Simulation summary

Task: estimate the LAK on r2SCAN geometries result for a Ga atom (bonded to 5 O at 1.81 to 2.12 Å) in amorphous phase of InGaZnO4 (270 K/ps quench) (non-defective cell, melt-quench realization 4) (remark: such values missed their lab check; a learned potential made the glass; the sign means little, as η is near 1).
Answer: quadrupole coupling C_Q of ⁷¹Ga 21.1 MHz